Task: estimate the harmonic transition-state theory on RPBE//rev-vdW-DF2 result for the elementary step cyclo[C(CH2CH3)(SiI)CHCHCHCH]* ⟶ cyclo[C(CH2CH3)(Si)CHCHCHCH]* + I* on the Ru/Si-terminated (110) facet of RuSi in the CsCl structure (remark: close to its periodic image, so may depend on the cell's size; DFT didn't follow the whole path).
Answer: log10(k_1/s⁻¹), forward step, T = 200 °C 7.4, log10(k_1/s⁻¹), forward step, T = 300 °C 8.3, log10(k_1/s⁻¹), forward step, T = 400 °C 8.9 and log10 of the reverse rate constant in s⁻¹ at 300 °C, per site at unit coverages 8.3

Task: estimate the DFT-HSE06 result for a regular O atom near the amorphous Al2O3/bixbyite In2O3(001) interface (1.9 Å into the amorphous Al2O3 from interface 1, total charge +1, reaction: O-H → H on another O, sought towards the channel's middle) (remark: one path at one site in one model; the reactants have a lower arrangement; not checked against measurements).
Answer: forward barrier height 0.20 eV